Calculated properties

Rb2TcOCl5 (space group I4mm)
functional: r²SCAN+rVV10
energy spacing of the two uppermost valence bands: 1.00 eV

K2NaInCl4 (space group P2/m)
functional: r²SCAN+rVV10
enthalpy of formation: -1.88 eV per atom